| formula | case | method | remark | A_iso(¹H) [MHz] | ¹H hyperfine coupling tensor principal component (smallest in magnitude) [MHz] | ¹H hyperfine coupling tensor principal component (intermediate in magnitude) [MHz] | ¹H HFCC (largest-magnitude principal component) [MHz] |
|---|---|---|---|---|---|---|---|
| InGaZnO₄ (amorphous, low density, 4.75 g/cm³) | H atom (nearest O at 0.973 and 2.36 Å; its O has Ga at 2.07 Å (which has 5 O), Zn at 2.15 Å (4 O), In at 2.32 Å (5 O)) at interstitial H (charge 0; as a hydroxyl; nearest metals Ga at 2.4 Å, Zn at 2.6 Å, In at 2.7 Å, Ga at 3.2 Å and Zn at 3.2 Å) | LAK on r2SCAN geometries | not checked against measurements; a learned potential made the glass; it may ionize in a larger cell | 0.2 | -0.7 | -1.0 | 2.3 |